First-principles data

ZrSnSe4 (P-3m1) was studied in PBE+D3(BJ), where its volume equals 25.0 Å^3/atom.